Simulation summary

Y9Fe4Ni2 (space group P-1), (010) surface; r2SCAN meta-GGA; surface energy 1.14 J m-2
xifengite (Fe5Si3), (0001) face; r2SCAN meta-GGA; surface energy 1.84 J m-2
ThMn2GaGe (space group I4mm), (112) face; r2SCAN meta-GGA; surface energy 1.39 J m-2
CsIO3 (space group R3m), (11-23) surface; r2SCAN meta-GGA; surface energy 0.33 J m-2
SrCaAu2As2 (space group P-3m1), (11-24) face; r2SCAN+rVV10; surface energy 0.88 J m-2
CoIr7 (space group Fm-3m), (211) face; r2SCAN meta-GGA; surface energy 2.93 J m-2
BaBe3O4 (space group P-62c), (10-14) face; r2SCAN meta-GGA; surface energy 1.21 J m-2
TaCoB (space group P-62m), (20-21) face; r2SCAN meta-GGA; surface energy 3.27 J m-2
HgCd2 (space group I4/mmm), (211) face; r2SCAN meta-GGA; surface energy 0.49 J m-2
Pt2MoO7 (space group P21/c), (001) face; r2SCAN meta-GGA; surface energy 0.81 J m-2
CsBI4 (space group Pnma), (110) face; r2SCAN meta-GGA; surface energy 0.08 J m-2
ordered AlAs0.5P0.5 (space group I-42d), (102) face; r2SCAN meta-GGA; surface energy 0.94 J m-2
K2BaSnTe4 (space group I-42m), (101) face; r2SCAN+rVV10; surface energy 0.42 J m-2
La3Cu2InO9 (space group P-3c1), (10-10) face; r2SCAN+U; surface energy 1.14 J m-2
InSn3Sb (space group Imma), (013) face; r2SCAN+rVV10; surface energy 0.68 J m-2
Lu2Fe3Ru (space group P63/mmc), (10-10) face; r2SCAN meta-GGA; surface energy 1.64 J m-2
Th14Hf7TiO44 (space group P1), (010) face; r2SCAN meta-GGA; surface energy 1.33 J m-2
A15 triniobium aluminide, (221) face; r2SCAN meta-GGA; surface energy 2.22 J m-2
MgNiAs (space group Pnma), (101) face, no spin; r2SCAN meta-GGA; surface energy 0.92 J m-2
Fe7Ge (space group C2/m), (011) surface; r2SCAN+rVV10; surface energy 2.56 J m-2
TcNi2B2 (space group C2/m), (112) face, no spin; r2SCAN meta-GGA; surface energy 2.24 J m-2
SnNb2SbO7F (space group P21), (10-1) face; r2SCAN meta-GGA; surface energy 0.59 J m-2
ordered CrAs0.5P0.5 (space group Pmmn), (101) face; r2SCAN meta-GGA; surface energy 1.43 J m-2
Pb3Ni3O11 (space group Pn-3), (100) surface, no spin; r2SCAN meta-GGA; surface energy 1.06 J m-2